Computed values

Compound & Symmetry & System & Functional & Remark & Work function [eV] \\
\hline
Rh6NiAl5 & #65 & (010) surface, film thickness 12.6 Å & HISS & doubtful & 4.74 \\
La3Y2Au3 & #71 & (010) surface, film thickness 8.0 Å & GGA-PBEsol & - & 3.22 \\
CaScSe2 & #166 & (10-10) surface, film thickness 3.4 Å & r2SCAN meta-GGA & - & 3.98 \\
OsO2Cl2 & #139 & two-dimensional structure, 2L & DFT-LDA & doubtful & 7.15 \\